DFT results

crystal  space group  case  functional  result
tetragonal lanthanum nickel titanium nitride (La<sub>4</sub>NiTi<sub>2</sub>N<sub>7</sub>)  I4mm  -  DFT (r2SCAN)  atomic volume 15.4 A^3/atom
orthorhombic Li<sub>5</sub>Fe<sub>3</sub>Co<sub>2</sub>RuAs<sub>6</sub>  Pmm2  -  DFT (r2SCAN)  ΔE<sub>f</sub> -0.43 eV per atom
orthorhombic Co<sub>2</sub>Ru<sub>5</sub> intermetallic  Cmc2<sub>1</sub>  -  DFT (r2SCAN)  calculated band-gap energy 0.00 eV
monoclinic barium strontium bismuth fluoride (BaSrBiF<sub>7</sub>)  C2/m  nonmagnetic calculation  DFT (r2SCAN)  ΔE<sub>f</sub> -3.59 eV per atom